Calculated properties

Calculations on a (211) slab of HfGe (Pnma, #62) with DFT (PBEsol) yield a work function Φ of 3.96 eV.
Calculations on La2Pt4ZnSi3 (P-4m2, #115) with r²SCAN+rVV10 yield a ΔE_f of -1.12 eV atom⁻¹.